## niobium diboride (NbB2) [P6/mmm], one extra Mg atom, on a B site, having kicked out the B atom
r2SCAN results
μ(Mg): 0 μ_B
trace of the relaxation volume tensor: 22.4 Å3
shortest magnesium-boron distance: 2.05 Å
shortest magnesium-niobium distance: 2.60 Å

## tantalum hemicarbide (Ta2C) [P-3m1], magnesium diffusion via vacancies, on the Ta sublattice, in a pair with one Ta vacancy
r2SCAN results
Mg magnetic moment at the saddle point: 0 μ_B
saddle-point relaxation volume: -2.6 Å3
minimum Mg-C distance at the transition state: 2.20 Å
minimum Mg-Ta distance at the transition state: 2.82 Å